Computed values

According to r²SCAN, the wolframite-type MgWO4(010) surface (space group P2/c) (top layer 2 O, then Mg, from the bulk band edges) has an ionization potential of 7.27 eV.